First-principles data

Calculations on the reaction CH3CH2OH* → CH3CHOH* + H* on Rh(111) precovered with 9.9 CO per nm² (1.01 nm² cell) with r2SCAN+rVV10//rev-vdW-DF2 (remark: not checked against measurements; includes a transfer of charge that depends on the cell, and is probably overstated; the slab's lower magnetic state isn't used) yield a surface reaction energy ΔE, each adsorbate in its own cell of 0.10 eV.

Calculations on the reaction OH* + aniline → NHPh* + H2O on Si(100)-(2×1), with one OH and one H on each dimer, and every OH on the same side of the row (1.18 nm² cell) with r2SCAN+rVV10 (remark: not checked against measurements) yield an E(adsorbed products) − E(separated reactants) of -0.31 eV, a ΔE_rxn (separated reactants → separated products) of 0.31 eV and an E_des of the gaseous product of 0.62 eV.

With r2SCAN+rVV10//rev-vdW-DF2, we obtain for the reaction HF* → F* + H* on Si-terminated Mo3Si(110) (remark: not checked against measurements) a surface reaction energy ΔE, each adsorbate in its own cell of -1.08 eV.

With optB88-vdW//rev-vdW-DF2, we obtain for the elementary step AlHCl* + * → AlCl* + H* on Cu(111) (remark: this method puts whole depositions too far uphill) a surface reaction energy ΔE, each adsorbate in its own cell of -0.22 eV.

Calculations on the reaction CH4* → CH3* + H* on Al-terminated θ-CuAl2(001) precovered with 4.1 CH3 per nm² (1.46 nm² cell) with r2SCAN+rVV10//rev-vdW-DF2 (remark: not checked against measurements; the surface itself rearranges) yield a surface reaction energy ΔE, each adsorbate in its own cell of 0.12 eV.

Calculations on the reaction OH* + aniline → NHPh* + H2O on Si0.5Ge0.5(100), with OH on each dimer's Si and H on its Ge, on alternate sides of the row (1.22 nm² cell) with HSE06-D3(BJ)//r2SCAN+rVV10 (remark: not checked against measurements; one random arrangement of the alloy) yield an E(adsorbed products) − E(separated reactants) of -0.64 eV, a ΔE_rxn (separated reactants → separated products) of -0.01 eV and an E_des of the gaseous product of 0.63 eV.

Calculations on the reaction SiHCl(g) → SiHCl* (addition to dangling bonds; one Si atom bonds to the bare site) at a bare Si atom on otherwise H-covered 4H-SiC(0001) (a neighbouring Si bears H, 0.98 nm² cell) with ωB97M-V//r2SCAN+rVV10 (remark: not checked against measurements) yield an energy change on going from the separated reactants to the product of -2.10 eV.

Calculations on the reaction Mo(cht)(CO)3 → Mo(cht)(CO)2* + CO (Mo(cht)(CO)3 = tricarbonyl(cycloheptatriene)molybdenum) on amorphous Ta₂O₅ surface bearing 4.7 OH groups per nm² (1.27 nm² cell) with optB88-vdW//r2SCAN+rVV10 (remark: not checked against measurements; one patch of a glass that a learned potential made; other bonds change too; the slab has a lower form) yield an E(adsorbed products) − E(separated reactants) of -0.68 eV, a ΔE_rxn (separated reactants → separated products) of -0.15 eV and an E_des of the gaseous product of 0.53 eV.

With optB88-vdW//rev-vdW-DF2, we obtain for SiClN(CH₃)₂* dissociation to N(CH₃)₂* + SiCl* on Si-terminated WSi₂(112) (tetragonal phase) (remark: not checked against measurements) a surface reaction energy ΔE, each adsorbate in its own cell of -0.04 eV.

With RPBE//r2SCAN+rVV10, we obtain for the etch step *WOF2 + *F → WOF3(g) (the W is an adatom, and takes F from the terrace) on W(110) at a terrace loading of 8.0 F/nm² (1.13 nm² cell) (remark: not checked against measurements) a reaction energy to the adsorbed products, before desorption of -0.19 eV.

With rev-vdW-DF2, we obtain for the MoO₂Br₂ + H → MoO₂Br + HBr reaction with all species adsorbed on Mo(321) (remark: this method puts whole depositions too far uphill) a surface reaction energy ΔE, each adsorbate in its own cell of 2.12 eV.

With r2SCAN+rVV10//rev-vdW-DF2, we obtain for the elementary step CCHCHCHC* → CCHCHCC* + H* at the Al/Rh-terminated (110) surface of RhAl (remark: not checked against measurements) a surface reaction energy ΔE, each adsorbate in its own cell of 0.49 eV.

With rev-vdW-DF2//r2SCAN+rVV10, we obtain for the reaction SiH3(g) + H* → SiH4(g) (abstraction by a radical) at a surface Ge atom on H-covered Ge(110) (1.36 nm² cell) (remark: not checked against measurements) a ΔE_rxn from the separated reactants to the separated products of -0.95 eV, a reaction energy ΔE, separated reactants → adsorbed products (before desorption) of -1.10 eV and a desorption energy of the gas-phase product of 0.15 eV.

Calculations on the reaction Si-Si + HF → Si-F + H-Si of one molecule with one Si-Si bond in non-crystalline SiC hydrogenated to 42 at.% H (cell formula Si₄₀C₄₄H₆₀) (at one 2.48 Å bond picked as typical, with the attacked Si bonded to 3 C and 1 Si, and the leaving Si to 3 C and 1 Si at angles of 99°, 107° and 110° to the bond) with rev-vdW-DF2 on r2SCAN+rVV10 geometries (remark: the same calculation in r2SCAN+rVV10 missed its lab check on reaction energies; the glass is a bond-switching model) yield a reaction energy ΔE referenced to the isolated molecule and the bare glass, negative if favorable of 0.30 eV.

Calculations on the reaction HfCl4 → HfCl3* + Cl* on Ir(111) (clean surface) (1.02 nm² cell) with RPBE//r2SCAN+rVV10 (remark: not checked against measurements) yield an E(adsorbed products) − E(separated reactants) of 0.33 eV.

Calculations on the reaction [C6H5S]* + HfCp(NMe2)3 → NMe2* + [C6H5S]Hf(C5H5)(NMe2)2 (HfCp(NMe2)3 = (cyclopentadienyl)tris(dimethylamido)hafnium) at a full inhibitor layer of benzenethiol (bound by PhSH + OH* → C6H5S* + H2O; 4.2 per nm²), less one molecule per cell, on amorphous HfO2 with 6.7 OH per nm² (1.19 nm² cell) with HSE06-D3(BJ)//r2SCAN+rVV10 (remark: not checked against measurements; one patch of a glass that a learned potential made) yield an E(adsorbed products) − E(separated reactants) of -0.62 eV and a ΔE_rxn (separated reactants → separated products) of 0.08 eV.

Calculations on the reaction O-H* + GeH4 → O-GeH3* + H2 on methylated a-SiO₂ representing SiOCH, with surface densities of 2.8 nm⁻² for Si-CH₃ and 1.4 nm⁻² for OH (1.45 nm² cell) with optB88-vdW//r2SCAN+rVV10 (remark: not checked against measurements; one patch of a glass that a learned potential made; the slab may have a lower form) yield an E(adsorbed products) − E(separated reactants) of -0.50 eV, a ΔE_rxn (separated reactants → separated products) of -0.41 eV and an E_des of the gaseous product of 0.09 eV.

Calculations on the reaction N (adatom) + P (top layer) → N (top layer) + P (adatom) (an adatom's exchange into the top layer) on clean InP (110) facet (1.47 nm² cell) with r2SCAN+rVV10 (remark: not checked against measurements) yield an energy of reaction of 0.36 eV.

With r2SCAN+rVV10//rev-vdW-DF2, we obtain for the reaction SiH* → H* + Si* on Si-terminated TaSi2(10-12) (remark: not checked against measurements) a surface reaction energy ΔE, each adsorbate in its own cell of 0.01 eV.

Calculations on the reaction O-H* + Hf(NMe2)4 → O-Hf(NMe2)3* + HNMe2 (Hf(NMe2)4 = tetrakis(dimethylamido)hafnium) at a full inhibitor layer of (dimethylamino)trimethylsilane (bound by SiMe3(NMe2) + H* → SiC3H9* + C2H7N; 2.5 per nm²) on amorphous RuO₂ film on Ru(0001) bearing 3.8 OH/nm² (model of the native oxide on Ru) (1.57 nm² cell) with r2SCAN+rVV10 (remark: not checked against measurements; a surface atom is drawn up, over an unknown barrier; one patch of a glass that a learned potential made) yield an E(adsorbed products) − E(separated reactants) of -0.86 eV.

With optB88-vdW//rev-vdW-DF2, we obtain for the reaction Nb(CH3O)* + H* → Nb* + CH3OH* on Si-terminated NbSi2(10-12) (remark: this method puts whole depositions too far uphill; the surface itself rearranges) a surface reaction energy ΔE, each adsorbate in its own cell of 1.84 eV.

With rev-vdW-DF2, we obtain for the reaction CNC(CH2)NC* → CH2CNC* + CN* on Ni(111) (remark: not checked against measurements) a surface reaction energy ΔE, each adsorbate in its own cell of 0.76 eV.

With r2SCAN+rVV10//rev-vdW-DF2, we obtain for the elementary step CCCHCHCHCC* + * → CCCHCCHCC* + H* on Ru(101̄5) (remark: not checked against measurements) a surface reaction energy ΔE, each adsorbate in its own cell of -0.26 eV.

Calculations on the reaction CH3CH2CH2* → CH3CHCH2* + H* on Si-terminated C49-TiSi2(021) (axes a < c < b) with RPBE//rev-vdW-DF2 (remark: not checked against measurements) yield a surface reaction energy ΔE, each adsorbate in its own cell of 0.56 eV.

Calculations on the reaction thiophene → C4H3S* + H* (by C-H scission, with the H going to the surface's N) on pristine TiN(100) (1.16 nm² cell) with optB88-vdW//r2SCAN+rVV10 (remark: not checked against measurements; its electronic state is in doubt) yield an E(adsorbed products) − E(separated reactants) of 0.20 eV.

With optB88-vdW//r2SCAN+rVV10, we obtain for the reaction [C5H9O2]* + Mo(CO)6 → [C5H9O2]Mo(CO)5* + CO at a full inhibitor layer of pivalic acid (bound by tBuCOOH + NH2* → C5H9O2* + NH3; 3.4 per nm²) on a-Si₃N₄ with 4.3 NH₂/nm² and 4.3 NH/nm² (1.16 nm² cell) (remark: not checked against measurements; its edge-sharing tetrahedra may be unusually reactive; one patch of a glass that a learned potential made; the slab has a lower form) an E(adsorbed products) − E(separated reactants) of 1.23 eV and a ΔE_rxn (separated reactants → separated products) of 1.28 eV.

With RPBE//rev-vdW-DF2, we obtain for the reaction Ru(cyclo[CH2CHCHCHCHCH])(C6H6)* → Ru(C6H6)* + cyclo[CH2CHCHCHCHCH]* on Ru/Si-terminated CsCl-type RuSi(110) (remark: this method puts whole depositions too far uphill) a surface reaction energy ΔE, each adsorbate in its own cell of -1.90 eV.

With rev-vdW-DF2, we obtain for the surface reaction Ta(CH₃)Cl₄_ads + H_ads → TaCl₄_ads + CH₄_ads on Al-terminated Al₃Ta(110) (remark: this method puts whole depositions too far uphill; the program warned about an electronic state) a surface reaction energy ΔE, each adsorbate in its own cell of -1.34 eV.

Calculations on the reaction star-C4* → CCC* + C* on Al/Co-terminated CoAl(110) (star-C4: three bare carbon atoms around a fourth) with rev-vdW-DF2 (remark: not checked against measurements; the program warned about an electronic state) yield a surface reaction energy ΔE, each adsorbate in its own cell of -1.20 eV.

Calculations on the reaction H* + H* → H2(g) (recombinative desorption) at neighbouring atoms of two dimers in one row (Si-H and Si-H) on otherwise clean silicon (001)-2×1 surface with one tin atom just beneath the site (2.36 nm² cell) with HSE06-D3(BJ)//r2SCAN+rVV10 (remark: not checked against measurements) yield an energy change of reaction, final state = separated products of 1.75 eV, a reaction energy to the adsorbed products, before desorption of 1.65 eV and a desorption energy of the gas-phase product of 0.11 eV.

Calculations on the reaction HfCl4 → HfCl4* (between the inhibitors) at a full inhibitor layer of trimethoxy(propyl)silane (bound by Si(nPr)(OMe)3 + H* → SiC5H13O2* + CH4O; 2.0 per nm²) on amorphous TiO₂ surface bearing 4.1 OH groups per nm² (1.46 nm² cell) with rev-vdW-DF2//r2SCAN+rVV10 (remark: not checked against measurements; one patch of a glass that a learned potential made) yield an E(adsorbed products) − E(separated reactants) of -1.55 eV.

With HSE06-D3(BJ)//r2SCAN+rVV10, we obtain for the ligand transfer F* + CCl4 → Cl* + CFCl3, which hands Cl to a top Zn atom (originally bonded to 4 F and 1 O) on fluorinated (101̄0)-oriented wurtzite ZnO, fluorine areal density 11.9×10¹⁴ cm⁻² (1.34 nm² cell) (remark: not checked against measurements; the product has a lower form; the surface is metastable, as it has a lower form) a ΔE_rxn (separated reactants → separated products) of 0.09 eV and a desorption energy of the volatile product of 0.58 eV.